Calculated properties

Calculations on Sn_4 supported on CH3-passivated Si(111), every top-layer Si atom capped by a single CH3 (lowest form found, unreacted with the surface) with DFT (PBEsol) (remark: the same calculation in r2SCAN+rVV10 missed its lab check; the program warned about an electronic state) yield a binding energy per atom relative to free atoms (positive = bound) of 2.55 eV.
Calculations on gaseous AsS (name: arsenic monosulfide) with binary-encounter-Bethe (BEB) theory on Hartree-Fock orbitals with an ωB97M-V threshold (remark: this method missed its lab check) yield a maximum total ionisation cross section by electron impact of 7.92 Å².